Q: What does RPBE give for a single Mn atom adsorbed on the pristine β-Mo2N(001) surface (unreacted with the surface) (remark: the same calculation in r2SCAN+rVV10 missed its lab check)?
A: The single-atom adsorption strength relative to the gas-phase atom (higher = more strongly bound) is 2.27 eV.

Q: What does HSE06+D3(BJ)//r2SCAN+rVV10 give for a single Pd adatom on α-cristobalite SiO2(101) with 2.4 OSiMe3 and 2.4 OH per nm² (unreacted with the surface) (remark: the same calculation in r2SCAN+rVV10 missed its lab check; may include a change of the surface itself; an atom lies within the surface; rests on an intact structure that is metastable against reacting with the surface)?
A: The single-atom adsorption strength relative to the gas-phase atom (higher = more strongly bound) is 1.43 eV.

Task: estimate the HSE06+D3(BJ)//r2SCAN+rVV10 result for a single Sn adatom on bare β-Si3N4(0001) (unreacted with the surface) (remark: the same calculation in r2SCAN+rVV10 missed its lab check; the surface is metastable, as it has a lower form).
Answer: single-atom adsorption strength relative to the gas-phase atom (higher = more strongly bound) 4.14 eV

Q: What does r2SCAN+rVV10 give for a single Pd adatom on 4H-SiC(0001), with one H on each top Si atom (including any reaction with the surface) (remark: this method missed its lab check; it reacts with the surface, and a lower structure may well be missing)?
A: The single-atom adsorption strength relative to the gas-phase atom (higher = more strongly bound) is 2.72 eV.

Q: What does RPBE give for a single In adatom on bare CoSi2(111), ending in a Si-Co-Si trilayer (unreacted with the surface) (remark: the same calculation in r2SCAN+rVV10 missed its lab check)?
A: The single-atom adsorption strength relative to the gas-phase atom (higher = more strongly bound) is 2.67 eV.

Q: What does PBEsol give for a single Re adatom on bare rutile TiO2(110) (unreacted with the surface) (remark: the same calculation in r2SCAN+rVV10 missed its lab check; rests on an intact structure that is metastable against reacting with the surface; depends on the slab's thickness)?
A: The single-atom adsorption strength relative to the gas-phase atom (higher = more strongly bound) is 3.61 eV.

Task: estimate the rev-vdW-DF2 result for a single Mg adatom on Si(111) with one CH3 on each top Si atom (unreacted with the surface) (remark: the same calculation in r2SCAN+rVV10 missed its lab check).
Answer: single-atom adsorption strength relative to the gas-phase atom (higher = more strongly bound) 0.12 eV

Task: estimate the RPBE result for a single Pd adatom on the Ir(111) surface (unreacted with the surface) (remark: the same calculation in r2SCAN+rVV10 missed its lab check).
Answer: single-atom adsorption strength relative to the gas-phase atom (higher = more strongly bound) 2.94 eV

Task: estimate the RPBE result for a single Fe adatom on Cu(111) (unreacted with the surface) (remark: the same calculation in r2SCAN+rVV10 missed its lab check).
Answer: single-atom adsorption strength relative to the gas-phase atom (higher = more strongly bound) 2.36 eV

Task: estimate the rev-vdW-DF2 result for a lone Ir adatom on pristine Ge(100) (asymmetric dimers, p(2×2) periodicity) (including any reaction with the surface) (remark: the same calculation in r2SCAN+rVV10 missed its lab check; may include a change of the surface itself; an atom lies within the surface; it reacts with the surface, and a lower structure may well be missing).
Answer: single-atom adsorption strength relative to the gas-phase atom (higher = more strongly bound) 7.19 eV

Task: estimate the PBEsol result for an individual W adatom on a bare (001)-oriented monoclinic WO3 substrate (unreacted with the surface) (remark: the same calculation in r2SCAN+rVV10 missed its lab check; may include a change of the surface itself; an atom lies within the surface; rests on an intact structure that is metastable against reacting with the surface).
Answer: single-atom adsorption strength relative to the gas-phase atom (higher = more strongly bound) 7.53 eV

Q: What does rev-vdW-DF2 give for Fe/wurtzite ZnO(10-10) (single adatom, bare surface) (unreacted with the surface) (remark: the same calculation in r2SCAN+rVV10 missed its lab check)?
A: The single-atom adsorption strength relative to the gas-phase atom (higher = more strongly bound) is 2.42 eV.

Q: What does r2SCAN+rVV10 give for an isolated Au atom on Mo(110) with a (2×1) O superstructure (1/2 ML, triply coordinated hollow sites) (unreacted with the surface) (remark: this method missed its lab check)?
A: The single-atom adsorption strength relative to the gas-phase atom (higher = more strongly bound) is 3.33 eV.

Task: estimate the PBEsol result for a single Mg adatom on the Ta(110) surface (unreacted with the surface) (remark: the same calculation in r2SCAN+rVV10 missed its lab check).
Answer: single-atom adsorption strength relative to the gas-phase atom (higher = more strongly bound) 2.15 eV

Task: estimate the RPBE result for a Ta adatom on bare ZrN(100) (unreacted with the surface) (remark: the same calculation in r2SCAN+rVV10 missed its lab check).
Answer: single-atom adsorption strength relative to the gas-phase atom (higher = more strongly bound) 3.98 eV

Task: estimate the RPBE result for a single Sb adatom on Ru(0001), with a full layer of H in fcc hollows (unreacted with the surface) (remark: the same calculation in r2SCAN+rVV10 missed its lab check; includes the adatoms' reaction with the surface's H).
Answer: single-atom adsorption strength relative to the gas-phase atom (higher = more strongly bound) 2.60 eV

Task: estimate the r2SCAN+rVV10 result for a Mn adatom on bare TaC(100) (unreacted with the surface) (remark: this method missed its lab check).
Answer: single-atom adsorption strength relative to the gas-phase atom (higher = more strongly bound) 2.19 eV

Task: estimate the r2SCAN+rVV10 result for a single Ru adatom on hydroxylated monoclinic HfO2(-111), with 2.3 terminal OH and 2.3 bridging OH per nm² (unreacted with the surface) (remark: this method missed its lab check; the intact adatom is only metastable).
Answer: single-atom adsorption strength relative to the gas-phase atom (higher = more strongly bound) 2.72 eV

Q: What does PBEsol give for an isolated Pt atom on W(110) with a (2×1) O superstructure (1/2 ML, triply coordinated hollow sites) (unreacted with the surface) (remark: the same calculation in r2SCAN+rVV10 missed its lab check; the program warned about an electronic state)?
A: The single-atom adsorption strength relative to the gas-phase atom (higher = more strongly bound) is 6.02 eV.

Task: estimate the r2SCAN+rVV10 result for one Mg atom adsorbed on bare NiSi(010) (Pnma, b < a and b < c) (unreacted with the surface) (remark: this method missed its lab check; the thin slab distorts; the surface is metastable, as it has a lower form).
Answer: single-atom adsorption strength relative to the gas-phase atom (higher = more strongly bound) 2.69 eV

Task: estimate the RPBE result for a Sb adatom on bare TiC(100) (unreacted with the surface) (remark: the same calculation in r2SCAN+rVV10 missed its lab check).
Answer: single-atom adsorption strength relative to the gas-phase atom (higher = more strongly bound) 2.02 eV

Q: What does rev-vdW-DF2 give for a single Bi adatom on monolayer 1T-SnS2 (unreacted with the surface) (remark: the same calculation in r2SCAN+rVV10 missed its lab check; the intact adatom is only metastable)?
A: The single-atom adsorption strength relative to the gas-phase atom (higher = more strongly bound) is 1.41 eV.